Computed values

Crystal, Symmetry, Case, Theory, Remark, Result
ZrSiSe (001) surface, P4/nmm, "outermost layer Se, subsurface Zr", DFT (r2SCAN), -, tensile surface stress averaged over directions 1.8 N/m
ScAlSe3, Ama2, -, hybrid DFT (HSE06), -, calculated layer band gap 2.42 eV
Ni3RhTe8, C2/m, -, r2SCAN+rVV10, -, exfoliation energy 35.4 meV/Å²; exfoliation energy 154 meV/atom; layer states at Fermi level 0.19 per eV per atom; layer work function 4.82 eV; layer thickness between outermost nuclei 2.82 Å
TiRh4Zn2Al (001) surface, P4/mmm, "outermost layer half a plane of ZnAl, subsurface 2 Rh", DFT (r2SCAN), -, surface energy 2.55 J/m2
monoclinic Dy2O3, C2/m, "dysprosium vacancy, on the 4i (0.19, 0, 0.14) site", hybrid DFT (HSE06), 4f levels left out, transition level above valence band (-1/-2) 1.33 eV; transition level below conduction band (-1/-2) 4.23 eV; transition level above valence band (-2/-3) 1.40 eV; transition level below conduction band (-2/-3) 4.15 eV
CuB2O4, I-42d, "(110) surface, ending in O over B, from the bulk band edges", DFT (r2SCAN), -, ionization potential 7.54 eV
zinc-blende ZnS, -, "interstitial manganese (Mn_i) diffusion, q=+2, unpaired electrons: 5", RPA+ on HSE06's orbitals, this method missed its lab check, migration barrier (in all three dimensions) 0.87 eV
TiNbFe4, F-43m, "(100) surface, ending in 2 Fe over Nb and, on the other side, ending in Ti over 2 Fe", DFT (r2SCAN), -, mean surface energy 2.69 J/m²; mean tensile surface stress averaged over directions 1.5 N/m
ordered CdTe0.5Se0.5, P-4m2, nitrogen atom occupying a tellurium lattice site, r2SCAN+rVV10 with HSE06 band edges, -, transition level above valence band (0/-1) 0.06 eV; transition level below conduction band (0/-1) 1.29 eV
SbAs3Se6, P21/m, "selenium-on-antimony antisite defect, growth conditions most conducive to defect formation", r2SCAN+rVV10 with HSE06 band edges, -, formation energy with Fermi level at valence band top (charge +1) 0.49 eV; formation energy with Fermi level at valence band top (charge -1) 0.88 eV
SrAg2Si2, I4/mmm, "(112) surface, ending in Si over SrAg2", DFT (r2SCAN), -, work function 3.92 eV
2H-WSe2, P63/mmc, Ti on W's site, hybrid DFT (HSE06), -, net spin moment (charge -1) 1 μB; net spin moment (charge -2) 0 μB
RuGa3, P42/mnm, "germanium atom occupying a gallium lattice site, 8j, frac. coords. 0.35 0.35 0.27", hybrid DFT (HSE06), further charges may be stable, transition level above valence band (+1/0) 0.80 eV; transition level below conduction band (+1/0) 0.00 eV
Cd5OS4, I-4m2, "terbium atom occupying a cadmium lattice site, crystallographic site 4e at (0, 0, 0.22), synthesis conditions most favoring the defect", r2SCAN with HSE06 band edges, -, formation energy with Fermi level in mid gap 0.68 eV
HfO2, Pca21, defect pair of a strontium atom occupying a hafnium lattice site and a magnesium atom occupying a hafnium lattice site, DFT (r2SCAN), the host may rearrange around Mg_Hf–Sr_Hf(-2), transition level above valence band (-2/-4) 1.22 eV
CeB2C2, P4/mbm, -, DFT (r2SCAN), -, formation energy -0.52 eV/atom
Ba3Al4O9, P-1, "neutral Ba vacancy, site 2i at 0.3 0.22 0.46, Ba-rich", DFT (r2SCAN), -, formation energy 9.38 eV
DyBi2O4I, P4/mmm, tellurium atom occupying an iodine lattice site, r2SCAN with HSE06 band edges, -, zero phonon line (electron capture at charge 0) 0.99 eV; relaxation energy (electron capture at charge 0) 0.43 eV; mean phonon energy (electron capture at charge 0) 25 meV; lower bound on the Huang Rhys factor (electron capture at charge 0) 17.0; classical barrier to nonradiative capture (electron capture at charge 0) 0.19 eV; emission peak if radiative (electron capture at charge 0) 0.56 eV
zinc-blende CdTe, -, defect pair of a phosphorus atom occupying a tellurium lattice site and a sodium atom occupying a cadmium lattice site, hybrid DFT (HSE06), the host may rearrange around Na_Cd–P_Te(+2); shallow levels aren't counted, highest stable charge 2 e
C15 HfZn2, Fd-3m, "(100) surface, ending in 2 Zn over Hf and, on the other side, ending in Hf over 2 Zn", DFT (r2SCAN), -, mean surface energy 1.92 J/m²; mean tensile surface stress averaged over directions 1.7 N/m
ZrCu2Zn, Fm-3m, Al at infinite dilution, DFT (r2SCAN), it replaces Zn; with a chemical potential of -0.35 eV for the replaced atom, heat of solution from its element -1.13 eV
Mg2CdS3, Fdd2, "N on S's site, site 16b at 0.0 0.25 0.37", r2SCAN with HSE06 band edges, -, unpaired electrons (charge +3) 2; unpaired electrons (charge +2) 1; unpaired electrons (charge +1) 0.00; unpaired electrons (charge 0) 1; unpaired electrons (charge -1) 0.00
Bi3PS3, P21/m, "(100) surface, ending in S over Bi, from the bulk band edges", hybrid DFT (HSE06), -, ionization potential 5.35 eV
BaCaAg (100) surface, P21/c, "outermost layer Ca, subsurface Ag", DFT (r2SCAN), -, surface energy 0.50 J/m2